Simulation summary

Calculations on Zr2CrNa3S6 (C2/m) with DFT (r2SCAN) yield a formation energy from the elements of -1.56 eV per atom.
With DFT (r2SCAN), we obtain for InIrRhHf (F-43m) a formation energy from the elements of -0.79 eV per atom.
With DFT (r2SCAN), we obtain for Al9Cu4La11 (Cmmm) a formation energy from the elements of -0.35 eV per atom.
With DFT (r2SCAN), we obtain for V3Si (I-42m) a formation energy from the elements of -0.39 eV per atom. In experiments on V3Si (A15, Pm-3n), the formation enthalpy is -37 kcal/mol (298 K).